1. cyclo-[CCCCHCHCH] on Al-terminated RuAl(100): rev-vdW-DF2 (remark: this method missed its lab check) E_f (vs. CH4(g), H2(g)) 7.47 eV
2. a-InGaZnO4 at a low density of 4.75 g/cm³, O atom (bonded to 2 In and 1 Ga; 2.97 Å from the defect) at an O vacancy holding one H (charge +1; as H on metal; the missing O was bonded to 2 In and 1 Ga; nearest metals Ga at 1.9 Å, In at 2.1 Å, In at 2.5 Å, Ga at 3.3 Å and In at 3.7 Å): r2SCAN (remark: such values missed their lab check; a learned potential made the glass) C_Q(¹⁷O) 4.77 MHz, electric-field-gradient (EFG) asymmetry η 0.71
3. (Sc_Al, O_N) defect pair at the 180° domain wall parallel to (21-30) in hexagonal wurtzite AlN, IDB*-type boundary kinked every 2½ cells, advancing by displacement of its kinks, defect in the +1 charge state occupying (0.333, 0.667, 0) and (-0.333, 0.333, 0) of the non-polar parent structure's cell, 123 Å² of wall per defect: r2SCAN+rVV10 (remark: not checked against measurements; uncorrected for its images' field, which can attract the wall) overall migration barrier of the domain wall past the defect in the easier direction 1.727 eV, Ea for domain-wall motion past the defect (overall, hard direction) 1.793 eV
4. gaseous Mo(NtBu)Br2⁻, quartet, anion of: dibromo(tert-butylimido)molybdenum: r2SCAN-D4//ωB97X-D3(BJ) (remark: a ground state's spin is unsure) ΔE_elec (doublet − quartet) 0.11 eV
5. an extra O atom in amorphous Ti37Al27C36, in one cell, at the highest saddle of the easiest endless path, with nearby atoms Al 1.77, Al 1.78, Ti 2.12 Å away, without zero-point energy: PBEsol on rescaled r2SCAN geometries (remark: not checked against measurements; for H in metallic glasses such barriers are mostly above the measured ones; a learned potential made the glass) activation energy for permeation per atom relative to triplet O2 gas -2.87 eV, diffusion barrier 1.26 eV
6. NH3 + Si2H6 → SiH3(NH2) + SiH4 (in water), 1 M in pure H2O, no dissociation, no explicit solvent waters: r2SCAN-D4/SMD//B3LYP-D4 (remark: checked against only a few measurements) Gibbs free energy change for the reaction at 25 °C -34.0 kJ mol⁻¹
7. wurtzite GaN (P63mc), Mg on Ga's site next to interstitial H, charge 0, Cs symmetry, local vibrational mode: the 4th highest of 4, mostly of atoms other than the defect's H, in a phonon gap: r2SCAN (remark: its lab check passed, but had no case like this) harmonic frequency shift on replacing the defect's hydrogen with deuterium -10.4 cm⁻¹, ratio of harmonic wavenumbers before and after replacing the H atom in the defect with deuterium 1.025, harmonic ¹⁴N → ¹⁵N isotope shift for an N atom 1.03 Å from the defect H atom -10.4 cm⁻¹
8. free-standing α-Al2O3(01-12) thin film (corundum, R-3c, 8 cation layers), indices based on a 4.8 × 4.8 × 13.0 Å unit cell, -2% in-plane biaxial strain, no adsorbates: r2SCAN+rVV10 (remark: not checked against measurements) surface energy γ (mean of both faces, relative to the equally strained crystal) 2.2 J m⁻², energy relative to the bulk α (corundum, R-3c) phase without strain 436.2 meV per cation, energy of the equally strained crystal that it was cut from relative to the bulk α (corundum, R-3c) phase without strain 27.1 meV per cation, magnitude of the vacuum-level step across the film 0.00 eV
9. bare Ru(0001), (ethylcyclopentadienyl)(pyrrolyl)ruthenium adsorbed, 1.01 nm² cell: r2SCAN+rVV10 (remark: crowded by its periodic images; the adsorbed molecule has a nearly broken bond) molecular adsorption energy (negative if bound) -4.36 eV
10. O out-diffusion at the Si-terminated C54-TiSi2(111) surface, axes a < b < c, the most weakly bound atom of an adsorbed layer of 4.4 O atoms/nm² (3 per cell), with the others left on the surface, from its most stable site up to 2.15 Å deep to that on the surface: rev-vdW-DF2 (remark: not checked against measurements; the clean surface is partly reconstructed; metastable, as a structure with a displaced host atom lies lower) energy barrier for the entire pathway, neglecting zero-point vibrational energy 0.14 eV, zero-point energy (ZPE) contribution to the activation barrier -0.02 eV, pre-exp. factor (300 °C) 8.1e+12 s⁻¹
11. the gas-phase dissociative ionization e⁻ + Rh(allyl)2 → Rh(allyl) + allyl⁺ + 2 e⁻: B2GP-PLYP-D3(BJ)//ωB97X-D3(BJ) (remark: not checked against measurements) thermochemical reaction threshold ΔE(0 K) 10.53 eV
12. gaseous Al(C5Me5)Me2, name: dimethyl(pentamethylcyclopentadienyl)aluminium: ωB97X-D3(BJ) energy of zero-point vibrations 8.035 eV
13. SiH2F(GeH3) + H2O2 → SiH2F(OGeH3) + H2O (in water), 1 M in pure H2O, no dissociation, no explicit solvent waters: ωB97M-V/SMD//B3LYP-D4 (remark: checked against only a few measurements) Gibbs free energy change for the reaction at 25 °C -464.9 kJ mol⁻¹, electronic energy of reaction -480.2 kJ mol⁻¹
14. SiH4 adsorbed on Cu(111): detailed balance with unit sticking on rev-vdW-DF2 (remark: this method missed its lab check on binding energies) lg(k_des/s⁻¹) at T = 200 °C 12.5, lg(k_des/s⁻¹) at T = 300 °C 12.9, lg(k_des/s⁻¹) at T = 400 °C 13.2
15. (La_Hf, V_O) defect pair at the 180° domain wall parallel to (010) in the polar orthorhombic Pca2₁ phase of HfO2, Pbca-like wall with tetragonal mode reversed and polar layers in registry, q = +1, defect pair at (0, 0, 0) and (0.25, -0.25, 0.25) in the nonpolar parent cell, 3-fold coordinated O site, one pair per 53 Å² of wall: r2SCAN+rVV10 (remark: not checked against measurements; the defect's form is only metastable; uncorrected for its images' field, which can attract the wall) binding energy of the defect to the domain wall, positive for attraction 0.068 eV, absolute energy difference between the two domains 0.000 eV
16. reaction Ir(chd)* + O* → Ir* + cyclo[CH(O)CHCH2CH2CHCH]* on Ir(111), chd: 1,3-cyclohexadiene: r2SCAN+rVV10//rev-vdW-DF2 (remark: this method puts whole depositions too far uphill) reaction energy for separately adsorbed reactants and products 1.02 eV
17. clean Si(001)-(2×1) with one Sn atom in the nearest equivalent top-layer site not bonded to the reaction site, reaction PH3(g) → PH2* + H* (dissociative adsorption) at the two atoms of one dimer (bare Si and bare Si), surface supercell of 2.36 nm²: r2SCAN+rVV10 zero-point vibrational contribution to the energy of the activated complex, relative to the separated reactants 0.00 eV, difference in zero-point energy between the product and the separated reactants (product minus reactants) 0.06 eV
18. a-SiO2 (4.1 OH/nm²), reaction C4H11O2Si* + H* → C4H10 + H2O2Si* at a full inhibitor layer of butyltrihydroxysilane (bound by Si(nBu)(OH)3 + H* → SiC4H11O2* + H2O; 2.8 per nm²), supercell area of 1.45 nm²: HSE06-D3(BJ)//r2SCAN+rVV10 (remark: r2SCAN+rVV10 missed its lab check on layers' densities and losses; one patch of a glass that a learned potential made; the slab has a lower form) reaction energy excluding product desorption -0.94 eV, reaction energy with products at infinite separation -0.54 eV, product desorption energy 0.40 eV
19. isolated system of one neutral zinc atom and one neutral lanthanum atom, lowest electronic state found, classical scattering, repulsive part of the potential, vs. center-of-mass energy: scalar-relativistic CCSD(T) (remark: not checked against measurements; less sure, as one determinant describes the pair poorly) diffusion cross section at 100 eV 4.64 Å², diffusion cross section at 300 eV 2.88 Å², diffusion cross section at 1000 eV 1.63 Å², diffusion cross section at 3000 eV 0.864 Å²
20. solid Y(C12H19N2)(C5H5)2 (C12H19N2 has SMILES CC(C)[N-]C(NC(C)C)=C1C=CC=C1), molecular crystal, space group P21/c, 4 formula units per primitive cell: PBE0-D4//rev-vdW-DF2 (remark: the same calculation in rev-vdW-DF2 missed its lab check on differences between like compounds) vibrationless sublimation energy Δ_subE at 0 K 127.7 kJ mol⁻¹, estimated sublimation enthalpy ΔH_sub at 298 K (static ΔE_sub − 2RT) 122.8 kJ mol⁻¹, D4 contribution to ΔE_sub (static) 129.4 kJ mol⁻¹
21. GeS2 glass, reaction S-S + HF → S-F + H-S of one molecule with one S-S bond, at one 2.02 Å bond picked for a low product and as typical, with the attacked S bonded to 1 S and 1 Ge, and the leaving S to 1 S and 1 Ge at an angle of 105° to the bond: PBE0-D3(BJ) on r2SCAN+rVV10 geometries (remark: barely checked against measurements; a learned potential made the glass; probably about 0.2 eV too low, to judge by coupled cluster on molecules) barrier height ΔE‡ relative to the infinitely separated molecule and glass 2.68 eV, barrier height from the molecule's lowest-energy configuration adjacent to the bond 2.99 eV
22. an isolated pair of neutral P and Rh atoms, lowest electronic state found, relative to the separate atoms: scalar-relativistic CCSD(T) (remark: not checked against measurements) potential energy of interaction with the atoms 0.5 Å apart 1247.2 eV, potential energy of interaction with the atoms 0.6 Å apart 713.1 eV, potential energy of interaction with the atoms 0.7 Å apart 433.0 eV, potential energy of interaction with the atoms 0.8 Å apart 269.3 eV, potential energy of interaction with the atoms 0.9 Å apart 164.2 eV, potential energy of interaction with the atoms 1 Å apart 98.26 eV
23. IrAl (Pm-3m), free-standing 2.96 nm thick (110) film, 14 atomic layers, 300 K, current along [1-10]: PBEsol on rescaled r2SCAN geometries (remark: not checked against measurements) ballistic Landauer conductance per width 10.6 G₀/nm, area-specific ballistic conductance G_bal/A 0.279 ×10¹⁵ S/m², per-area ballistic conductance ratio (G/A)/(G/A)_bulk 0.868, conductivity relative to bulk at the same constant relaxation time 0.682
24. bare TiN(100) slab, bis(cyclopentadienyl)ruthenium adsorbed on a full inhibitor layer of ethanol (bound by EtOH → C2H5O* + ½ H2; 6.7 per nm²), supercell area of 1.78 nm²: transition-state theory on rev-vdW-DF2//r2SCAN+rVV10 (remark: not checked against measurements; with estimated vibrations) 150 °C rate constant for desorption as the intact molecule, as log10(k/s⁻¹) 12.7